First-principles data

Within DFT-r2SCAN, N at the Σ5 (001) twist grain boundary in bcc Mo (one solute atom per 0.99 nm²) (remark: only its sign was checked against measurements) is found to have a Rice-Wang change in the work of separation per solute atom (negative if embrittling) (solute left where the cleavage finds it) of -0.08 eV and a change in the work of separation per area (solute left where the cleavage finds it) of -0.01 J/m².

wurtzite Zn₀.₆₇Mg₀.₃₃O:Sn with 2.08% cation-site substitution and 2.08% of cation sites vacant for charge compensation (stress-free, one quasi-random Zn30Mg16SnO48 cell, uniform polarization reversal through the layered hexagonal structure) was studied in DFT (LDA) (remark: the same calculation in r2SCAN+rVV10 missed its lab check; real films switch at far lower fields), where its intrinsic coercive field from the path's steepest slope (forward) equals 5.1 MV/cm and its intrinsic coercive field from the path's steepest slope (backward) equals 6.7 MV/cm.